RPBE//rev-vdW-DF2 gives adsorbed TaF₅ on the silicon-terminated (101̄2) surface of TaSi₂ already bearing 6.5 CH₃ per square nanometer (slab cell with a surface area of 1.53 nm²) (remark: the same calculation in rev-vdW-DF2 missed its lab check on clean surfaces; the surface itself rearranges) an adsorption energy (negative if bound) of 0.30 eV.